DFT results

compound	system	functional	remark	ΔE_seg from a bulk Ru interstitial site (negative = attractive) [eV]
O impurity at the (11-24) symmetric tilt boundary with [1-100] tilt axis in hexagonal close-packed Ru	solute replacing Ru at 1.3 Å from the GB plane, coverage of 1 atom per 0.65 nm²	r2SCAN	this method missed its lab check; the solute relaxes over 1 Å off that site	-0.27